Computed values

An O atom (bonded to 1 Ga and 3 Zn; 3.32 Å from the defect) at interstitial H (charge -1; as H on metal; nearest metals Zn at 1.6 Å, Zn at 1.7 Å, Zn at 2.7 Å, Zn at 2.9 Å and Zn at 3.0 Å) in amorphous Ga-Zn oxide (Ga:Zn = 1:5) was studied in r2SCAN (remark: not checked against measurements; a learned potential made the glass; usually not the lowest form at this charge; includes a lasting rearrangement of the glass; without the cell's charged background, about 0.2 eV higher per unit of positive charge; with the core hole its sign may differ), where its initial-state O 1s core-level shift (CLS) from the mean O binding energy in the defect-free film equals 0.27 eV and its initial-state oxygen 1s core-electron binding energy minus that of the same atom without the defect equals -0.08 eV.
Within PBEsol, the band of the antisymmetric C-H stretch of CH3 bonded to Si (the highest in wavenumber of 3 such; 2 modes per cell) at the reacting site after the step SiMe3(NMe2) → SiMe3* + NMe2* on bare GaN(10$\bar{1}$0) (1.0 nm² surface cell) (remark: not checked against measurements; the product may have lower forms; rough, from few k-points) is found to have an IR intensity per cell summed over both in-plane directions of 4.8 km/mol.
Within r2SCAN+rVV10, the reaction O-Zr(NEtMe)3* + H2O → O-Zr(NEtMe)2(OH)* + HNEtMe (co-reactant's ligand exchange; following O-H* + Zr(NEtMe)4 → O-Zr(NEtMe)3* + HNEtMe; the grafted Zr is bonded to one O and one OH of the surface) on hydroxylated hexagonal La$_{2}$O$_{3}$(0001) surface with 10.0 OH/nm² (1.20 nm² supercell) is found to have a new Zr-O bond length in the product of 2.12 angstrom and a new H-O bond length in the product of 0.97 angstrom.
Within HSE06, Li on Hf's site in HfO2 [P42/nmc] (remark: not converged with the cell's size; the host's gap may be too narrow) is found to have a trap level E$_{t}$ − E$_{v}$ (+2/+1) of 0.92 eV, a trap depth E$_{c}$ − E$_{t}$ (+2/+1) of 5.41 eV, a trap level E$_{t}$ − E$_{v}$ (+1/-1) of 1.63 eV, a trap depth E$_{c}$ − E$_{t}$ (+1/-1) of 4.70 eV, a trap level E$_{t}$ − E$_{v}$ (-1/-3) of 1.75 eV and a trap depth E$_{c}$ − E$_{t}$ (-1/-3) of 4.59 eV.
the reaction Mo(C6H6)2* → Mo(C6H6)* + C6H6* on Mo(321) precovered with 10.8 H per nm² (1.67 nm² cell) was studied in harmonic transition-state theory on RPBE//rev-vdW-DF2 (remark: no saddle, and the path may rise further; may be too fast, as any rise to the separated fragments isn't counted), where its log10(reaction probability per collision from the gas) at 300 °C, site blocking by the layer ignored equals -5.9.
Within HSE06, a Ti-on-Al substitution (Ti$_\text{Al}$) in cubic ordered In$_{0.25}$Al$_{0.75}$As [P$\bar{4}$3m] (atomically ordered alloy) (remark: this method missed its lab check on levels) is found to have an emission bandwidth at 300 K for hole capture by a center of charge -1 of 0.20 eV.
ZrO$_{2}$ (polar orthorhombic Pca2₁) doped with Er on 6.25% of the cation sublattice and charge-balanced by vacancies on 1.56% of O sites ((001)-oriented film at -2% epitaxial strain, biaxial, one Zr$_{30}$Er$_{2}$O$_{63}$ special quasirandom structure, uniform switching through the Pbcm phase, oxygen ions passing through the cation planes) was studied in r2SCAN+rVV10, where its mean anion shift relative to the cation sublattice equals 0.707 angstrom and its anion effective charge Z$_{eff}$ averaged over its displacement equals -1.96 e.
Within HSE06, a Sb-on-Sn substitution next to a Zn-on-Sn substitution (Sb$_\text{Sn}$–Zn$_\text{Sn}$) in cassiterite (tin(IV) oxide) (charge 0, spin 1/2, about Cs symmetry, nucleus: Sn with 6 O at 2.00 to 2.13 Å, 2.13 Å from the atom with the most spin) is found to have a Voronoi spin population of the atom of -0.006 electrons, a PAW-sphere s spin population of the atom of -0.004 electrons, a PAW-sphere p spin population of the atom of -0.007 electrons, a d-orbital spin population in the atom's PAW sphere of -0.002 electrons and a f-electron spin density integrated over the atomic PAW sphere of 0.001 electrons.
Within r2SCAN+rVV10, the hydroxylated, reconstructed SrO-terminated (001) surface of tetragonal SrTiO$_{3}$, with OH bridging two Sr and lattice OH, after adsorbing 0.8 HCl per nm² (1.21 nm² supercell) (remark: a rebuilt layer, which a real surface needn't reach) is found to have a vacuum level offset between the modified and unmodified surfaces (modified minus unmodified), referenced to the bulk-like region of the slab of 0.53 eV.
Within LAK on r2SCAN geometries, an O atom (bonded to 3 In; 3.87 Å from the defect) at an O vacancy with one H 3.5 Å away (charge -1; as H on metal; the missing O was bonded to 1 In, 1 Ga and 1 Zn; the metals nearest to the vacant site are Zn at 1.7 Å, In at 1.9 Å, In at 2.4 Å, Zn at 3.3 Å and In at 3.4 Å) in amorphous InGaZnO_x (In/Ga/Zn molar ratio 2/1/2) (remark: such values missed their lab check; a learned potential made the glass; it may ionize in a larger cell; metals trap two of the electrons, and in HSE06 such forms are almost never as stable as charge +1) is found to have a NQCC C_Q for ¹⁷O of -2.63 MHz.
Within HSE06 ΔSCF on r2SCAN+rVV10 geometries, an F atom (in ClF, which has no bond to the surface; bonded to Cl; accepting an H bond from O) of reacted ClF3 (split into ClF (with no bond to the surface) and 2 × F (on Ge)) on Ge(100)-(2×1) with every dimer capped by one OH and one H, the OH groups aligned on one side of the row (surface coverage 0.78 nm⁻²) (remark: other products may be lower; less sure, as electrons probably drifted into a level that the hole pulls down; a charge-transfer final state, so the main line may lie higher) is found to have a F 1s binding energy (referenced to the vacuum level of the adsorbate-free surface, calibrated to one measured line) of 689.85 eV.
Within r2SCAN+rVV10 on r2SCAN geometries, an Co atom inserted into amorphous Zn$_{2}$SiO$_{4}$ (q = 0, average of the lowest-energy sites of the cells) (remark: not checked against measurements; a learned potential made the glass; charge or spin leaves the guest in some cells) is found to have a solution energy relative to bulk Co of 1.03 eV and a solution energy relative to a free cobalt atom of -3.87 eV.
Within HSE06+D3(BJ)//r2SCAN+rVV10, a single Zn adatom on bare Si(100), with buckled dimers (p(2×2)) (unreacted with the surface) (remark: the same calculation in r2SCAN+rVV10 missed its lab check) is found to have an energy gain on adsorption of an isolated atom, E(slab) + E(free atom) − E(adatom/slab) of 1.31 eV.
Within r2SCAN on r2SCAN+rVV10 geometries, a Si atom (in ClH2Si; bonded to 2 H and Cl, and to Pt of the surface) of the adsorbed product of the step SiH2Cl2 → SiH2Cl* + Cl* on bare Pt(111) (coverage 0.94 per nm²) (remark: the program warned about the relaxation's electronic state; the product may have lower forms) is found to have a ground-state Bader charge of Si of 2.52 e, a Bader atomic charge q(Si) in the core-hole final state, hole charge counted of 1.42 e and a Bader electrons gained by the adsorbate upon core-hole creation (overestimates the charge transfer) of 1.22.
An O atom (bonded to 1 In and 3 Zn; 3.04 Å from the defect) at an O vacancy (charge 0; the missing O was bonded to 2 In and 2 Zn; nearest metals In at 1.6 Å, In at 1.9 Å, Zn at 2.3 Å, Zn at 2.7 Å and Zn at 2.9 Å) in amorphous InGaZnO_x (In/Ga/Zn molar ratio 5/1/6) was studied in LAK on r2SCAN geometries (remark: such values missed their lab check; a learned potential made the glass), where its NQCC C_Q for ¹⁷O equals 1.57 MHz.
Within HSE06 on r2SCAN geometries, an O atom (bonded to 3 In and 1 Zn at 1.95 to 2.21 Å) in amorphous In-Ga-Zn oxide (In:Ga:Zn = 2:3:1) (defect-free, quenched sample 4) (remark: such values missed their lab check; a learned potential made the glass) is found to have a NQCC C_Q for ¹⁷O of -1.37 MHz.
A Ga-on-Al substitution next to a N-on-O substitution (Ga$_\text{Al}$–N$_\text{O}$) in α-aluminum(III) oxide [R$\bar{3}$c] (charge +2, spin 1/2, about C1 symmetry, nucleus: Al with 5 O at 1.84 to 1.96 Å and 1 N at 2.10 Å, 2.1 Å from the atom with the most spin) was studied in r2SCAN on HSE06 geometries (remark: the isotropic part lacks core polarization), where its isotropic component of the aluminum-27 hyperfine interaction equals -15.7 MHz and its ²⁷Al dipolar hyperfine coupling b (A$_{∥}$ = a$_{iso}$ + 2b) equals 2.05 MHz.
the aqueous cleavage of the Si-O bond of Si(OH)3-OSi(CH3)3 (a cluster model of a silylated oxide or low-k film) by water (helped by H3PO4) (3 further explicit waters, etchant at 1 mol/L, associative path) was studied in PBE0-D3(BJ)/SMD//B3LYP-D4 (remark: this method missed its lab check; the change with temperature is unreliable), where its log10(k$_{Eyring}$/s⁻¹) per bond at 80 °C with 1 mol/L etchant equals -1.1 and its log10(k$_{Eyring}$/s⁻¹) per bond at 160 °C with 1 mol/L etchant equals -0.6.
Within harmonic transition-state theory on r2SCAN+rVV10//rev-vdW-DF2, the reaction Mo(CO)6* → Mo(CO)5* + CO* on Si-terminated tetragonal MoSi2(112) precovered with 19.4 Mo per nm² (1.65 nm² surface supercell) (remark: the same calculation in rev-vdW-DF2 missed its lab check on clean surfaces' barriers; only an estimate, as no saddle converged; may be too fast, as any rise to the separated fragments isn't counted) is found to have a reactive sticking coefficient at 300 °C (log10) of 0.0.
Within B3LYP-D4/C-PCM, the transition state in the aqueous oxidation of the Ge-Ge bond of GeH(GeH3)2-GeH3 (a cluster model of germanium) by peracetic acid with HF (3 further explicit waters, etchant at 1 mol/L, its parts already together, one-step oxidation; at this point: 2 Ge-O bonds form, Ge-Ge breaks, O-O breaks and H transfer) is found to have an interatomic distance r(Ge-Ge) for the bond to the departing group of 2.573 angstrom, an imaginary frequency magnitude of 508 cm-1, a forming Ge–O bond distance of 2.414 angstrom and an entering group–reaction centre–leaving group angle of 60 °.
HfS2 (P-3m1) with V on 11.1% of the Hf sites (1.7×10²¹ cm⁻³) (bulk layered crystal, periodic array of neutral dopants, at the undoped r2SCAN+rVV10 lattice, no spin-orbit coupling) was studied in LAK on r2SCAN+rVV10 geometries (remark: not checked against measurements; the valence band edge is ill-defined), where its energy of the lowest majority-spin VBM-derived level relative to the undoped VBM equals 0.043 eV, its spectral wt. (lowest VB-edge sublevel, maj. spin) equals 66 %, its doping-induced energy shift of the second-lowest VBM sublevel, majority spin equals 0.088 eV and its spectral weight of the 2nd-lowest sublevel of the split VB edge for majority spin equals 33 %.
Within r2SCAN, Tc on Zr's site in monoclinic ZrO2 [P21/c] (net spin 2 μB at charge -3 and 1 μB at charge -4, in a metastable form at charge -4) (remark: one charge is never the lowest (negative U); the spin is unsure; one charge would lose its carrier to a band; from an extrapolated curve; such barriers missed their lab check, and real ones can be far lower) is found to have a nonradiative electron capture barrier in the Marcus approximation, charge state -3 before capture of 0.47 eV.
Within r2SCAN, an O atom (bonded to 1 In, 1 Ga and 1 Zn; 3.81 Å from the defect) at an O vacancy (charge 0; the missing O was bonded to 3 In and 1 Zn; nearest metals In at 2.0 Å, Zn at 2.4 Å, In at 2.5 Å, In at 2.5 Å and In at 3.0 Å) in amorphous In-Ga-Zn oxide (In:Ga:Zn = 1:3:6) (remark: not checked against measurements; a learned potential made the glass; it may ionize in a larger cell; with the core hole its sign may differ) is found to have an initial-state O 1s core-level shift (CLS) from the mean O binding energy in the defect-free film of 0.10 eV and an initial-state oxygen 1s core-electron binding energy minus that of the same atom without the defect of -0.15 eV.
an In vacancy near the interface of pseudomorphic In0.5Ga0.5As on InP(001) (2.2 Å into the In0.5Ga0.5As from interface 1, at a site bonded to 4 As) was studied in r2SCAN (remark: one site in one model; the defect moves or rebonds away from this site; the same calculation in HSE06 missed its lab check), where its effective electron correlation energy, U_eff, of the defect in charge state +2 equals -0.45 eV.
an isolated Pt adatom on Al(100) was studied in r2SCAN+rVV10 (remark: the adatom is partly embedded, or the surface buckles under it), where its nearest Al neighbor distance at the minimum-energy binding site equals 2.37 angstrom, its vertical distance above the outermost atom of the clean surface, at the minimum-energy site equals -0.10 angstrom and its adatom spin moment magnitude (Hirshfeld) at the preferred adsorption site equals 0.00 μ_B.
Within PBEsol ΔSCF on r2SCAN+rVV10 geometries, a Sn atom (in C2H7OSn; bonded to O and 2 C, and to O of the surface) of the adsorbed product of the step O-SnMe3* + H2O → O-SnMe2(OH)* + CH4 (earlier: SnMe4 binds at O-H and loses Me as CH4) on amorphous InGaZnO$_{4}$ with 6.9 OH groups/nm² (surface coverage 0.86 nm⁻²) (remark: its lab check passed, but had no case like this; one small patch, and a learned potential made the glass; the surface is metastable, as it has a lower form; its calibration, in a metal, may not carry over; the product may have lower forms) is found to have a Sn 3d5/2 binding energy (referenced to the vacuum level of the adsorbate-free surface, calibrated to one measured line) of 491.59 eV.
Within rev-vdW-DF2, an antiparallel bilayer of GaSe-type InS in AbbA AccA stacking (stacking notation starts at the bottom, capitals mark anions) (remark: not checked against measurements) is found to have a total energy relative to AbbA BaaB stacking of 83.16 meV per unit cell and a d$_{int}$ (distance between the layers' facing atomic planes) of 3.676 angstrom.
Within r2SCAN, vacancy-mediated Ir diffusion in cubic RuTi [Pm$\bar{3}$m] (occupying the Ru lattice site, associated with a missing Ru atom) (remark: this method missed its lab check; an upper bound) is found to have an extrinsic diffusion activation energy (fixed vacancy concentration) of 4.75 eV.
An interstitial Pt atom (Pt$_\text{i}$) in w-aluminium nitride (neutral defects, 1 × 10²⁰ cm⁻³, directionally averaged) was studied in PBEsol (partly with r2SCAN force constants) + T-matrix and Boltzmann transport (remark: the same calculation in r2SCAN missed its lab check), where its phonon thermal conductivity k$_{ph}$ at 300 K for a Casimir length of 20 nm equals 23.3 W/(m K), its phonon thermal conductivity k$_{ph}$ at 300 K for a Casimir length of 100 nm equals 41.2 W/(m K) and its phonon thermal conductivity k$_{ph}$ at 300 K for a Casimir length of 1000 nm equals 54.7 W/(m K).
Within PBE0-D3(BJ) on r2SCAN+rVV10 geometries, the reaction Si-O + H2 → Si-H + H-O of one molecule with one Si-O bond in vitreous Al$_{2}$SiO$_{5}$ (one scissile bond (1.57 Å, chosen for a low TS), attacked Si center bound to 4 O, leaving-group O to 1 Si and 1 Al at 147° to the scissile bond) (remark: a learned potential made the glass) is found to have a theoretical Γ-point band gap of the cell before the molecule is introduced of 6.51 eV and a theoretical zone-center band gap of the supercell with the intact molecule next to the reaction site of 6.61 eV.
Within PBEsol on rescaled r2SCAN geometries, an isolated 3.95 nm thick (111) slab of cubic Rh (elemental rhodium) [Fm$\bar{3}$m] (18-layer slab at 300 K, current in the [1$\bar{2}$1] direction) (remark: not checked against measurements; functionals differ widely on its moments) is found to have a Sharvin conductance per unit width with E$_{F}$ shifted by -0.2 eV of 95.4 G₀/nm, a Sharvin conductance per unit width with E$_{F}$ shifted by -0.1 eV of 92.8 G₀/nm, a Sharvin conductance per unit width with E$_{F}$ shifted by +0.1 eV of 93.2 G₀/nm and a Sharvin conductance per unit width with E$_{F}$ shifted by +0.2 eV of 93.2 G₀/nm.
Within HSE06, an H-decorated As vacancy near the Al$_{2}$O$_{3}$ interface on the In-terminated InAs(001) surface (2.0 Å below interface 1 on the InAs side, top Al$_{2}$O$_{3}$/cation-terminated InAs(001) interface) (remark: one site in one model; includes a wider rearrangement of the stack; the defect moves or rebonds away from this site; its depth differs with its charge; not checked against measurements) is found to have a H binding energy (positive if bound) relative to interstitial H 7.0 Å into InAs, Fermi level at the InAs VBM of -0.35 eV and a binding energy (positive if bound) relative to interstitial H 7.0 Å into the InAs, Fermi level at mid-gap of InAs of -0.1 eV.